rev-vdW-DF2 gives the B_Ni defect 5.0 Å beneath the Ni/Si-terminated (010) surface of NiSi (shortest axis b, longest axis c) a height of the boron atom over the uppermost atoms of the pristine surface of -4.98 Å, a B displacement from the ideal lattice site of 0.71 Å, a shortest d(B–Si) of 2.02 Å, a shortest d(B–Ni) of 2.09 Å, an AIM atomic charge q_B of -1.39 e and a largest host-lattice atomic displacement u_max of 0.15 Å. rev-vdW-DF2 predicts that one B atom replacing one Al atom 2.8 Å under the Al-terminated (100) face of RuAl has a height of the boron atom over the uppermost atoms of the pristine surface of -2.78 Å, a B displacement from the ideal lattice site of 0.03 Å, a shortest d(B–Ru) of 2.48 Å, a shortest d(B–Al) of 2.75 Å, an AIM atomic charge q_B of -0.16 e and a largest host-lattice atomic displacement u_max of 0.15 Å. rev-vdW-DF2 predicts that a single B dopant replacing a host atom 4.6 Å under the Mo(100) surface has a height of the boron atom over the uppermost atoms of the pristine surface of -4.56 Å, a B displacement from the ideal lattice site of 0.51 Å, a shortest d(B–Mo) of 2.40 Å, an AIM atomic charge q_B of -0.68 e and a largest host-lattice atomic displacement u_max of 0.11 Å. rev-vdW-DF2 gives subsurface B_i in Ta(110) (B coverage of 1.6 atoms/nm², most favorable site 2.15 to 4.3 Å beneath the surface) a height of the boron atom over the uppermost atoms of the pristine surface of -3.37 Å, a shortest d(B–Ta) of 2.11 Å and an AIM atomic charge q_B of -1.49 e. rev-vdW-DF2 gives a single B dopant replacing a host atom 0.3 Å under the Ru(10-11) surface a height of the boron atom over the uppermost atoms of the pristine surface of -0.82 Å, a B displacement from the ideal lattice site of 0.57 Å, a shortest d(B–Ru) of 2.22 Å, an AIM atomic charge q_B of -0.16 e and a largest host-lattice atomic displacement u_max of 0.13 Å. rev-vdW-DF2 predicts that B in place of one Rh atom 4.0 Å below the Rh(110) surface (B relaxes off the site) has a height of the boron atom over the uppermost atoms of the pristine surface of -4.67 Å, a B displacement from the ideal lattice site of 1.02 Å, a shortest d(B–Rh) of 2.08 Å, an AIM atomic charge q_B of 0.29 e and a largest host-lattice atomic displacement u_max of 0.07 Å. rev-vdW-DF2 gives the Co/Si-terminated CoSi(100) slab with B substituted for one of its top-layer Si atoms a height of the boron atom over the uppermost atoms of the pristine surface of -0.43 Å, a B displacement from the ideal lattice site of 0.47 Å, a shortest d(B–Co) of 2.02 Å, a shortest d(B–Si) of 2.24 Å, an AIM atomic charge q_B of -0.28 e and a largest host-lattice atomic displacement u_max of 0.16 Å. rev-vdW-DF2 predicts that one B atom replacing one Si atom 1.9 Å under the Si-terminated (011) face of PtSi (shortest axis b, longest axis c) has a height of the boron atom over the uppermost atoms of the pristine surface of -1.13 Å, a B displacement from the ideal lattice site of 0.74 Å, a shortest d(B–Pt) of 2.20 Å, a shortest d(B–Si) of 2.34 Å, an AIM atomic charge q_B of 0.21 e and a largest host-lattice atomic displacement u_max of 0.27 Å. rev-vdW-DF2 predicts that the B_Rh defect 4.3 Å beneath the Al/Rh-terminated (110) surface of RhAl has a height of the boron atom over the uppermost atoms of the pristine surface of -3.69 Å, a B displacement from the ideal lattice site of 0.80 Å, a shortest d(B–Al) of 2.17 Å, a shortest d(B–Rh) of 2.45 Å, an AIM atomic charge q_B of -1.00 e and a largest host-lattice atomic displacement u_max of 0.35 Å. rev-vdW-DF2 predicts that a single B-for-Mo substitution 0.1 Å deep in the Mo/Si-terminated (110) slab of tetragonal MoSi2 (off-site relaxation of B) has a height of the boron atom over the uppermost atoms of the pristine surface of -0.55 Å, a B displacement from the ideal lattice site of 0.92 Å, a shortest d(B–Si) of 2.12 Å, a shortest d(B–Mo) of 2.33 Å, an AIM atomic charge q_B of -1.06 e and a largest host-lattice atomic displacement u_max of 0.23 Å.